First-principles data

With r2SCAN with HSE06 band edges, we obtain for a Pt_Ga center in zinc-blende GaP [F-43m] (remark: spin-orbit coupling matters here, and is left out; less sure for a partly filled d or f shell; a charge may not be stable) a trap level E_t − E_v (-2/-3) of 2.21 eV and a trap depth E_c − E_t (-2/-3) of 0.05 eV.
With DD-r2SCAN, we obtain for Mo on Al's site in α-Al2O3 [R-3c] (net spin 2 μB at charge +1 and 3 μB at charge 0) (remark: such values missed their lab check) an emission FWHM at 0 K for electron capture in charge state +1 of 0.79 eV and a PL FWHM (0 K, hole capture, initial charge 0) of 0.77 eV.
With r2SCAN, we obtain for an Al vacancy near the interface of SiO2 on the polar faces of Al0.25Ga0.75N (5.8 Å into the Al0.25Ga0.75N from interface 1, the metal face, (0001), of Al0.25Ga0.75N against SiO2, at a site bonded to 4 N, Fermi level at the VBM of Al0.25Ga0.75N, against fcc Al) (remark: one site in one model; not checked against measurements) a ΔE_f, charge state 0 of 9.36 eV and a ΔE_f, charge state -1 of 10.44 eV.
Calculations on Si solute at the fcc Al Σ3 (111)[1-10] STGB (coherent twin) (Al-site substitution, solute areal density 7.24 nm⁻²) with r2SCAN (remark: the solute's site lies off the boundary plane) yield a minimum Si–Al separation of 2.77 Å, a smallest distance between two Si atoms of 2.82 Å and a segregation-induced normal expansion of the grain boundary, relative to the undecorated boundary of -0.16 Å.
With LAK on r2SCAN geometries, we obtain for a Ga atom (bonded to 4 O; 2.96 Å from the defect) at interstitial H (charge -1; as a hydroxyl; nearest metals Ga at 2.4 Å, Zn at 2.7 Å, Ga at 2.8 Å, Ga at 3.0 Å and Ga at 3.0 Å) in amorphous Ga-Zn-O with Ga:Zn = 2:1 (remark: such values missed their lab check; a learned potential made the glass; metals trap two of the electrons) a C_Q (e²qQ/h) of ⁷¹Ga of 11.2 MHz.
Calculations on the etch step (*O)3Si(OSi(CH3)3) + HF(g) + HF(g) → (*O)3SiF + HF(g) + Si(CH3)3(OH)(g) (HF replacing OSi(CH3)3, with a second HF as the proton's relay) on amorphous SiO2 surface with OSiMe3 and OH coverages of 2.1 and 2.1 nm⁻², respectively (Si site, reactant r(Si-O) = 1.59, 1.61, 1.65, 1.65 Å, rupture of the 1.59 Å bond, A_cell = 1.45 nm²) with r2SCAN+rVV10 (remark: this method missed its lab check on barriers; one patch of a glass that a learned potential made; one site of one small amorphous model) yield a barrier height ΔE‡ above the adsorbed pre-reaction complex of 0.79 eV, a ΔE‡ measured from the separated reactants of -0.22 eV and an effective activation energy E_a,eff (largest rise from any state to any subsequent state, desorption included) of 1.11 eV.
With r2SCAN, we obtain for a Ga atom (bonded to 4 O; 3.70 Å from the defect) at an O vacancy (charge +2; the missing O was bonded to 1 In, 1 Ga and 2 Zn; nearest metals In at 2.2 Å, Zn at 2.3 Å, Ga at 2.5 Å, Zn at 2.6 Å and In at 3.6 Å) in amorphous multicomponent oxide with In, Ga and Zn cations in a mole ratio of 3:2:1 (remark: such values missed their lab check; a learned potential made the glass; includes a lasting rearrangement of the glass) a C_Q (e²qQ/h) of ⁷¹Ga of 3.7 MHz and a η_Q of 0.76.
With ωB97X-D3(BJ), we obtain for gaseous TaH2(N(CH3)2)Cp2 a magnitude of the dipole moment of 2.67 D.
Calculations on the reaction Ti(N(CH3)2)3(Cp)* → Ti(cyclo[CCHCHCHCH])(N(CH3)2)3* + H* on Si-terminated C54-TiSi2(111) precovered with 2.8 (Cp) per nm² (cell cross-section 1.82 nm^2) with harmonic transition-state theory on RPBE//rev-vdW-DF2 (remark: may be too fast, as any rise to the separated fragments isn't counted) yield a log10(s_r) at 300 °C, with s_r the reactive sticking coefficient without blocking by the layer of -38.8.
With r2SCAN, we obtain for cubic diamond (Fd-3m) with 3.12% substitution of C by Ga (dopant density 5.5×10²¹ cm⁻³) (periodic dopants in charge state q = 0, undoped lattice parameters from r2SCAN) a mean lattice strain Δa/a on cell relaxation of 2.008 % and a dopant lattice expansion coefficient β = (Δa/a)/N of 3.62 Å3.
Calculations on an ordered monolayer of the thiol C4H10S (R-SH → RS* + ½ H2, R = butyl) on unmodified titanium (0001) (areal density 5.39 nm⁻², 2-molecule supercell) with optB88-vdW on rev-vdW-DF2 geometries (remark: not checked against measurements; r2SCAN+rVV10's magnetism here may be an artefact; noisy by about 0.05 eV) yield a work function of the unfunctionalized surface of 4.58 eV.
Calculations on the reaction AlH3(N(CH3)3)* → AlH2(N(CH3)3)* + H* on Ru(0001) precovered with 9.8 O per nm² (cell cross-section 1.02 nm^2) with harmonic transition-state theory on r2SCAN+rVV10//rev-vdW-DF2 (remark: the same calculation in rev-vdW-DF2 missed its lab check on clean surfaces' barriers; the layer rearranges into a higher form than its reference, and a lower one may exist; any barrier to entering the layer is left out; may be too fast, as any rise to the separated fragments isn't counted) yield a log10(s_r) at 300 °C, with s_r the reactive sticking coefficient without blocking by the layer of 0.0.
Calculations on an O atom (neighbours Ga at 1.86 Å (which has 4 O), Zn at 1.97 Å (4 O), Zn at 2.01 Å (4 O), Zn at 2.34 Å (4 O); 1.54 Å from the defect) at an O vacancy (charge +2; the missing O was bonded to 2 Ga and 2 Zn; nearest metals Zn at 1.6 Å, Zn at 2.1 Å, Ga at 2.4 Å, Ga at 2.9 Å and Zn at 3.1 Å) in amorphous Ga-Zn-O with Ga:Zn = 1:2 (broadening of 1 eV, energy axis shifted so the ZnO peak matches experiment) with LAK with a full core hole on r2SCAN geometries (remark: not checked against measurements; a learned potential made the glass; includes a lasting rearrangement of the glass) yield a X-ray absorption cross-section σ at O K-edge peak 1 of 3 of 1.33 Mb, a peak absorption cross section at the oxygen K edge (2nd peak out of 3) of 0.75 Mb and a peak absorption cross section σ_peak at the oxygen K edge (3rd peak out of 3) of 0.50 Mb.
With r2SCAN + T-matrix and Boltzmann transport, we obtain for a Sn_C center in 3C-SiC (q = +2, S = 2/2, without phonon–carrier scattering, n_def = 1×10²⁰ cm⁻³) (remark: this method missed its lab check on dopants that give free carriers; the defect's scattering is probably a little low; leaves out scattering by the defect's spin or reorientation; may not be converged in the phonon mesh; rough, as its electronic state depends on the k-points) a lattice thermal conductivity reduction at 300 K of 70 % and an additional thermal resistivity at 300 K of 4.6 m K/kW.
Calculations on the dissociation of [Mn(C2HO4)(H2O)4]⁺ into [Mn(C2O4)(H2O)4] and H⁺ in aqueous solution (ligand, in any protonation state: oxalate) with ωB97M-V/SMD//B3LYP-D4 with 12 explicit outer waters (remark: this method missed its lab check; the method's mean absolute error on like measurements is 1.6 log units) yield a pK_a at 25 °C of -1.2 and a standard Gibbs free energy change for the reaction at 25 °C of -6.6 kJ/mol.
With PBE0-D3(BJ) on r2SCAN+rVV10 geometries, we obtain for the reaction W-O + NH3 → W-NH2 + H-O of one molecule with one W-O bond in amorphous WO3 (at one 1.69 Å bond picked as typical, with the attacked W bonded to 6 O, and the leaving O to 1 W) (remark: a learned potential made the glass; its cells are open ones, with large voids; the attacked bond doesn't fully break) a calculated supercell bandgap at the Γ point in the transition state of 3.12 eV and a calculated Γ–Γ gap of the periodic cell in the product configuration of 3.58 eV.
Calculations on a Zn atom (bonded to 4 O at 1.94 to 2.08 Å) in amorphous multicomponent oxide with In, Ga and Zn cations in a mole ratio of 1:3:6 (quenched structure 7, no defects) with r2SCAN (remark: such values missed their lab check; a learned potential made the glass) yield a ⁶⁷Zn quadrupole coupling C_Q (eQV_zz/h) of 18.8 MHz and a η_Q of 0.57.
With optB88-vdW//rev-vdW-DF2, we obtain for Mo(C6H6)2(ads) on hex. MoSi2(10-11) (Si-term.) (remark: the same calculation in rev-vdW-DF2 missed its lab check on binding energies) a harmonic free energy of adsorption at 10 Pa and 200 °C of -0.05 eV and a harmonic free energy of adsorption at 10 Pa and 300 °C of 0.20 eV.
With r2SCAN on r2SCAN+rVV10 geometries, we obtain for an F atom (in F3Si; bonded to Si; one of 3 alike) of reacted SiF4 (split into F3Si (on Ge) and F (on Si)) on clean Si0.5Ge0.5(100)-p(2×2) with buckled dimers (adsorbed at an areal density of 0.82/nm²) (remark: one random arrangement of the alloy; other products may be lower) a Bader atomic charge q(F) in the electronic ground state of -0.84 e, a final-state partial charge on F from Bader analysis, including the charge of the core hole of -0.02 e, an increase in the adsorbate's Bader electron population with the core hole (an overestimate of the charge transfer) of 0.44 and an initial-state F 1s CLS range over like atoms (max − min) of 0.10 eV.
With LAK on r2SCAN geometries, we obtain for an O atom (bonded to 1 In and 2 Ga; 2.62 Å from the defect) at interstitial H (charge -1; as a hydroxyl; nearest metals Ga at 2.3 Å, Zn at 2.5 Å, In at 2.6 Å, Ga at 3.1 Å and In at 3.1 Å) in amorphous multicomponent oxide with In, Ga and Zn cations in a mole ratio of 2:3:1 (remark: such values missed their lab check; a learned potential made the glass; metals trap two of the electrons, and in HSE06 such forms are almost never as stable as charge +1; includes a lasting rearrangement of the glass) a ¹⁷O quadrupole coupling constant (C_Q) of 5.51 MHz.
With TASK, we obtain for F on N's site with added H near the interface of Al2O3 on GaN(0001) (distance from interface 1 4.7 Å, within GaN, (0001) Ga-face in contact with Al2O3) (remark: one site in one model; a metastable level in HSE06; its depth differs with its charge; the same calculation in HSE06 missed its lab check) a trap energy E_T − E_V for the +3/+2 transition, with respect to the GaN valence band of 2.37 eV.
With r2SCAN on HSE06 geometries, we obtain for the H_i–In_Sn complex in rutile SnO2 [P42/mnm] (charge +1, spin 1/2, about C1 symmetry, nucleus: Sn with 6 O at 2.01 to 2.18 Å, 2.18 Å from the atom with the most spin) (remark: the isotropic part lacks core polarization) an a_iso(¹¹⁹Sn) of 123 MHz and a ¹¹⁹Sn dipolar hyperfine coupling T (A∥ = a_iso + 2T) of 5.09 MHz.
With r2SCAN, we obtain for a Zn atom (bonded to 4 O; 3.10 Å from the defect) at interstitial H (charge -1; as H on metal; nearest metals In at 1.8 Å, In at 2.1 Å, In at 2.4 Å, Zn at 3.0 Å and Zn at 3.1 Å) in amorphous In-Zn oxide (In:Zn = 2:1) (remark: such values missed their lab check; a learned potential made the glass; usually not the lowest form at this charge) a ⁶⁷Zn quadrupole coupling C_Q (eQV_zz/h) of 16.5 MHz and a η_Q of 0.62.
With HSE06, we obtain for the Zn_Ga–Ca_Ga complex in monoclinic Ga2O3 (charge -1, spin 1/2, on the Ga site with 4 O at a mean 1.84 Å and the Ga site with 6 O at a mean 2.00 Å, about C1 symmetry, nucleus: Ga with 4 O at 1.83 to 1.87 Å, 3.43 Å from the atom with the most spin) a ⁶⁹Ga quadrupole coupling constant of -17.2 MHz, a quadrupolar asymmetry parameter η_Q of 0.65, an integrated spin magnetization in the atom's Voronoi volume of -0.001 electrons, a local s-channel spin population (PAW-sphere projection) of -0.001 electrons, a p-projected spin magnetization within the atom's PAW sphere of -0.001 electrons and an atomic d spin population ρ_d (PAW sphere) of 0.001 electrons.